Calculated properties

Within r2SCAN+rVV10, bare Nb(110) following iodine adsorption, 13.0 × 10¹⁴ cm⁻² I added (0.92 nm² cell) (remark: a rebuilt layer, which a real surface needn't reach; from a provisional projection) is found to have a mean ICOHP of the intact back bonds to Nb before the modification (surface Nb bonded to 1 I of the added atoms) of -1.97 eV and a mean ICOHP of the intact back bonds to Nb after the modification (surface Nb bonded to 1 I of the added atoms) of -2.00 eV.